{"compound": "ZnSnO3", "space_group": "C2/m", "method": "HSE06@PBE", "calculated Eg [eV]": 2.33, "measured": "ZnSnO3 (phase not stated): band gap 3.5 eV (1e+20 carriers per cm³)"}